Calculated properties

Q: What does r2SCAN give for RhAgS₂ [P2₁/m, no. 11]?
A: The magnetic moment is 0.00 μB/atom.

Task: estimate the r²SCAN+D4 result for niobium oxytrichloride [P-42₁m, no. 113].
Answer: magnetic moment 0.00 μB/atom

Q: What does r²SCAN+rVV10 give for PbPoF₆ [Fm-3m, no. 225]?
A: The magnetic moment is 0.00 μB/atom.

Q: What does r2SCAN give for Zn3Ga2Se6 [R3]?
A: The magnetic moment is 0.00 μB/atom.

Task: estimate the r2SCAN result for Cd3Po2S [Imm2].
Answer: magnetic moment 0.00 μB/atom

Task: estimate the r2SCAN result for NbO2F [Cc].
Answer: magnetic moment 0.00 μB/atom

Task: estimate the r2SCAN result for BaSnB₂O₆ [P312, no. 149].
Answer: magnetic moment 0.00 μB/atom

Q: What does r2SCAN give for GaCu₂BSe₄ [I-4, no. 82]?
A: The magnetic moment is 0.00 μB/atom.

Task: estimate the r2SCAN result for Hf₄ON₄ [I4/m, no. 87].
Answer: magnetic moment 0.00 μB/atom

Q: What does r2SCAN give for SbAsOS₂ [P2₁/c, no. 14]?
A: The magnetic moment is 0.00 μB/atom.

Task: estimate the r2SCAN result for LiAl7Si2N10 [Pca21].
Answer: magnetic moment 0.00 μB/atom

Task: estimate the PBEsol result for MgLi₂Cl₄ [Pc, no. 7].
Answer: magnetic moment 0.00 μB/atom

Task: estimate the r2SCAN result for Zn₂Y [Imma, no. 74].
Answer: magnetic moment 0.00 μB/atom

Task: estimate the r2SCAN result for BaLi₅F₇ [P31c, no. 159].
Answer: magnetic moment 0.00 μB/atom

Task: estimate the r2SCAN result for Heusler InAg₂Er (remark: 4f moments left out).
Answer: magnetic moment 0.00 μB/atom

Q: What does r²SCAN+rVV10 give for Y₄C₄I₃Br [Cm, no. 8]?
A: The magnetic moment is 0.00 μB/atom.

Q: What does r²SCAN+rVV10 give for LaSeF [P63/mmc]?
A: The magnetic moment is 0.00 μB/atom.

Q: What does r2SCAN give for pentatitanium trisilicide [P6₃/mcm, no. 193]?
A: The magnetic moment is 0.00 μB/atom.

Q: What does optB86b-vdW give for Ta₂PSe₂ [P-3m1, no. 164]?
A: The magnetic moment is 0.00 μB/atom.

Q: What does r2SCAN give for CeSi₅ [Immm, no. 71]?
A: The magnetic moment is 0.00 μB/atom.

Q: What does r2SCAN give for LuSc(BO3)2 [P21/c]?
A: The magnetic moment is 0.00 μB/atom.

Task: estimate the HSE06+D3 result for Ag2CO3 [P21/m].
Answer: magnetic moment 0.00 μB/atom

Q: What does r²SCAN+rVV10 give for Al₂SrC₂ [P-3m1, no. 164]?
A: The magnetic moment is 0.00 μB/atom.

Task: estimate the r2SCAN result for LaLuSc2O6 [P21/m].
Answer: magnetic moment 0.00 μB/atom